DFT results

| Crystal | System | Functional | Result |
|---|---|---|---|
| GeSc2SeTe3 | nanosheet | rev-vdW-DF2 | mean in-plane Young's modulus of the sheet 88.44 N/m |
| SnGeSe4 | nanosheet | GGA-PBE | mean in-plane Young's modulus of the sheet 60.00 N/m |
| InGaTe3 | nanosheet | r²SCAN | mean in-plane Young's modulus of the sheet 59.08 N/m |
| VS2 | sheet | GGA-PBE | mean in-plane Young's modulus of the sheet 92.58 N/m; largest spin moment on one atom 0.899 μB |
| BiSbSeTe2 | sheet | PET-OMat-S (machine-learned potential) | mean in-plane Young's modulus of the sheet 41.32 N/m |
| molybdenum ditelluride | nanosheet | GGA-PBE | mean in-plane Young's modulus of the sheet 78.54 N/m |
| molybdenum dioxide | nanosheet | r2SCAN+SOC | mean in-plane Young's modulus of the sheet 219.5 N/m |
| tungsten disulfide | nanosheet | PET-MAD-S 1.6 (machine-learned potential) | mean in-plane Young's modulus of the sheet 139.8 N/m |
| SnSSe | nanosheet | GGA-PBE | mean in-plane Young's modulus of the sheet 60.65 N/m |
| platinum disulfide | nanosheet | GGA-PBEsol | mean in-plane Young's modulus of the sheet 81.51 N/m |
| Ti3SnS8 | sheet | SevenNet-l3i5 (machine-learned potential) | mean in-plane Young's modulus of the sheet 58.52 N/m |
| ReSTe | sheet | PET-OMat-S (machine-learned potential) | mean in-plane Young's modulus of the sheet 60.50 N/m |
| MoSSe | nanosheet | SevenNet-l3i5 (machine-learned potential) | mean in-plane Young's modulus of the sheet 78.70 N/m |
| CdSe | sheet | SevenNet-0 (machine-learned potential) | mean in-plane Young's modulus of the sheet 59.32 N/m |
| hafnium nitride bromide | nanosheet | DFT-LDA | mean in-plane Young's modulus of the sheet 152.4 N/m |
| antimony | nanosheet | PET-OMAD-S (machine-learned potential) | mean in-plane Young's modulus of the sheet 35.45 N/m |
| bismuth sulfide | nanosheet | SevenNet-l3i5 (machine-learned potential) | mean in-plane Young's modulus of the sheet 50.48 N/m |
| bismuth oxybromide | nanosheet | PET-OMat-S (machine-learned potential) | mean in-plane Young's modulus of the sheet 82.05 N/m |
| Hf4N4Cl3Br | sheet | PET-MAD-S 1.6 (machine-learned potential) | mean in-plane Young's modulus of the sheet 138.8 N/m |
| germanium monoxide | nanosheet | PW91 | mean in-plane Young's modulus of the sheet 68.58 N/m |
| InGaSe2 | sheet | GGA-PBEsol | mean in-plane Young's modulus of the sheet 58.80 N/m |
| BiSbSTe2 | nanosheet | GGA-PBE | mean in-plane Young's modulus of the sheet 41.99 N/m |
| MoSeTe | sheet | PET-OMAD-S (machine-learned potential) | mean in-plane Young's modulus of the sheet 75.35 N/m |
| germanium monosulfide | nanosheet | vdW-DF2 | mean in-plane Young's modulus of the sheet 45.37 N/m |
| yttrium chloride | nanosheet | GGA-PBEsol | mean in-plane Young's modulus of the sheet 10.39 N/m |
| tantalum disulfide | nanosheet | revPBE | mean in-plane Young's modulus of the sheet 90.20 N/m |
| CdZnCl4 | nanosheet | GGA-PBEsol | mean in-plane Young's modulus of the sheet 32.96 N/m |
| HfSSe | nanosheet | GGA-PBE | mean in-plane Young's modulus of the sheet 72.12 N/m |
| AsTaSe4 | nanosheet | GGA-PBEsol | mean in-plane Young's modulus of the sheet 50.07 N/m |
| molybdenum diselenide | nanosheet | revPBE | mean in-plane Young's modulus of the sheet 94.42 N/m |
| PbSb2Te4 | nanosheet | PET-OMat-S (machine-learned potential) | mean in-plane Young's modulus of the sheet 54.85 N/m |
| Sc2SeTe2 | nanosheet | GGA-PBE | mean in-plane Young's modulus of the sheet 74.05 N/m |